Relaxed structures from a DFT study of SiHCl adsorbed on Rh(100)

They can include metastable forms and reference structures, such as a clean host or a free molecule. Learned potentials proposed many of the starting structures, and made any amorphous part.

A slab (ClHRh80Si), relaxed in rev-vdW-DF2 with the first 48 atoms held:
83
Lattice="10.7803 0 0 0 10.7803 0 0 0 25" pbc="T T F"
Rh 0 0 6
Rh 2.695 0 6
Rh 5.39 0 6
Rh 8.085 0 6
Rh 0 2.695 6
Rh 2.695 2.695 6
Rh 5.39 2.695 6
Rh 8.085 2.695 6
Rh 0 5.39 6
Rh 2.695 5.39 6
Rh 5.39 5.39 6
Rh 8.085 5.39 6
Rh 0 8.085 6
Rh 2.695 8.085 6
Rh 5.39 8.085 6
Rh 8.085 8.085 6
Rh 1.347 1.347 7.906
Rh 4.043 1.347 7.906
Rh 6.738 1.347 7.906
Rh 9.433 1.347 7.906
Rh 1.347 4.043 7.906
Rh 4.043 4.043 7.906
Rh 6.738 4.043 7.906
Rh 9.433 4.043 7.906
Rh 1.347 6.738 7.906
Rh 4.043 6.738 7.906
Rh 6.738 6.738 7.906
Rh 9.433 6.738 7.906
Rh 1.347 9.433 7.906
Rh 4.043 9.433 7.906
Rh 6.738 9.433 7.906
Rh 9.433 9.433 7.906
Rh 0 0 9.811
Rh 2.695 0 9.811
Rh 5.39 0 9.811
Rh 8.085 0 9.811
Rh 0 2.695 9.811
Rh 2.695 2.695 9.811
Rh 5.39 2.695 9.811
Rh 8.085 2.695 9.811
Rh 0 5.39 9.811
Rh 2.695 5.39 9.811
Rh 5.39 5.39 9.811
Rh 8.085 5.39 9.811
Rh 0 8.085 9.811
Rh 2.695 8.085 9.811
Rh 5.39 8.085 9.811
Rh 8.085 8.085 9.811
Rh 9.433 1.345 11.732
Rh 1.352 1.36 11.738
Rh 6.733 1.36 11.738
Rh 1.354 4.039 11.735
Rh 4.043 4.043 11.749
Rh 6.731 4.039 11.735
Rh 9.433 4.045 11.724
Rh 1.347 6.74 11.73
Rh 4.043 6.743 11.733
Rh 6.738 6.74 11.73
Rh 9.433 6.741 11.726
Rh 1.337 9.426 11.719
Rh 4.043 9.432 11.738
Rh 6.748 9.426 11.719
Rh 9.433 9.438 11.736
Rh 4.043 1.357 11.754
Rh 2.689 5.41 13.548
Rh 5.397 5.41 13.548
Rh 2.626 2.709 13.625
Rh 5.459 2.709 13.625
Rh 8.11 2.699 13.553
Rh 10.755 2.699 13.553
Rh 8.088 5.392 13.554
Rh 10.777 5.392 13.554
Rh 2.687 8.084 13.556
Rh 5.398 8.084 13.556
Rh 8.087 8.085 13.554
Rh 10.778 8.085 13.554
Rh 2.666 10.772 13.603
Rh 5.42 10.772 13.603
Rh 8.087 10.777 13.556
Rh 10.778 10.777 13.556
Si 4.043 0.514 15.346
Cl 4.043 2.764 15.716
H 4.043 0.14 16.798

A slab (ClHRh80Si), relaxed in rev-vdW-DF2 with the first 48 atoms held:
83
Lattice="10.7803 0 0 0 10.7803 0 0 0 25" pbc="T T F"
Rh 0 0 6
Rh 2.695 0 6
Rh 5.39 0 6
Rh 8.085 0 6
Rh 0 2.695 6
Rh 2.695 2.695 6
Rh 5.39 2.695 6
Rh 8.085 2.695 6
Rh 0 5.39 6
Rh 2.695 5.39 6
Rh 5.39 5.39 6
Rh 8.085 5.39 6
Rh 0 8.085 6
Rh 2.695 8.085 6
Rh 5.39 8.085 6
Rh 8.085 8.085 6
Rh 1.347 1.347 7.906
Rh 4.043 1.347 7.906
Rh 6.738 1.347 7.906
Rh 9.433 1.347 7.906
Rh 1.347 4.043 7.906
Rh 4.043 4.043 7.906
Rh 6.738 4.043 7.906
Rh 9.433 4.043 7.906
Rh 1.347 6.738 7.906
Rh 4.043 6.738 7.906
Rh 6.738 6.738 7.906
Rh 9.433 6.738 7.906
Rh 1.347 9.433 7.906
Rh 4.043 9.433 7.906
Rh 6.738 9.433 7.906
Rh 9.433 9.433 7.906
Rh 0 0 9.811
Rh 2.695 0 9.811
Rh 5.39 0 9.811
Rh 8.085 0 9.811
Rh 0 2.695 9.811
Rh 2.695 2.695 9.811
Rh 5.39 2.695 9.811
Rh 8.085 2.695 9.811
Rh 0 5.39 9.811
Rh 2.695 5.39 9.811
Rh 5.39 5.39 9.811
Rh 8.085 5.39 9.811
Rh 0 8.085 9.811
Rh 2.695 8.085 9.811
Rh 5.39 8.085 9.811
Rh 8.085 8.085 9.811
Rh 4.042 1.35 11.73
Rh 9.433 1.35 11.73
Rh 1.347 1.351 11.726
Rh 6.738 1.352 11.733
Rh 1.347 4.048 11.736
Rh 4.032 4.036 11.719
Rh 6.737 4.041 11.738
Rh 9.443 4.036 11.719
Rh 1.347 6.735 11.732
Rh 4.047 6.75 11.738
Rh 9.428 6.751 11.738
Rh 1.347 9.435 11.724
Rh 4.049 9.429 11.735
Rh 6.738 9.433 11.749
Rh 9.426 9.429 11.735
Rh 6.738 6.747 11.754
Rh 5.384 0.02 13.548
Rh 8.091 0.02 13.548
Rh 0.003 0.002 13.554
Rh 2.692 0.002 13.554
Rh 0.002 2.695 13.554
Rh 2.693 2.695 13.554
Rh 5.382 2.694 13.556
Rh 8.093 2.694 13.556
Rh 0.002 5.388 13.556
Rh 2.693 5.388 13.556
Rh 5.361 5.382 13.603
Rh 8.114 5.381 13.603
Rh 0.025 8.09 13.553
Rh 2.67 8.09 13.553
Rh 5.321 8.099 13.626
Rh 8.154 8.099 13.626
Si 6.738 5.906 15.345
Cl 6.737 8.159 15.716
H 6.737 5.533 16.797
